Formula, Symmetry, Functional, Remark, Mixing energy relative to MgIn2ZnSn2 and MgIn2AlSn2 in the Ibam structure [meV per atom]
Sn4ZnAlIn4Mg2, I222, HSE, doubtful: it includes the strain energy of another functional's geometry, 1.194